First-principles data

At the DD-PBE0 on HSE06 geometries level, a defect pair of substitutional La on the Hf site and substitutional Zr on the Hf site in monoclinic HfO2 (charge 0, spin 1/2, about C1 symmetry, nucleus: Hf with 7 O at 2.00 to 2.29 Å, 2.1 Å from the atom with the most spin) (remark: the isotropic part lacks core polarization) shows a ¹⁷⁷Hf Fermi contact hyperfine interaction of -22.5 MHz and a ¹⁷⁷Hf anisotropic hyperfine parameter b (A∥ = a + 2b) of -1.11 MHz.